{"formula": "gaseous SiFI3⁻", "case": "doublet, anion of: fluorotriiodosilane", "xc": "ωB97X-D3(BJ)", "widest I–Si–I angle [°]": 143}